First-principles data

HSE06 ΔSCF run on amorphous Al2O3 on amorphous SiO2, Al atom (bonded to 5 O at 1.81 to 2.01 Å; 4.0 Å from the defect's centre; at the interface) at an O vacancy with added 2 H (charge +4; 1.4 Å into the amorphous Al2O3 from the interface) in a stack (remark: atoms' shifts narrowly missed their lab check; one small model of the interface; includes a wider rearrangement of the stack; an unsure alignment; the passivant doesn't stay bonded at the defect; the frozen core made Al's shifts 12% off in test molecules) finished: EB(Al 2p, with defect) − EB(Al 2p, same atom without defect) = 3.24 eV
CCSD(T)//ωB97X-D3(BJ) run on gas-phase ion-pair formation e⁻ + AsMe2(NEt2) → AsMe(NEt2)⁺ + CH3⁻ + e⁻ (remark: not checked against measurements) finished: thermochemical threshold Eth(0 K) = 8.68 eV